With r2SCAN, we obtain for CuIn2PSe2 (I-4m2) (at p = 4 GPa) a ΔV/V of -5.373 %.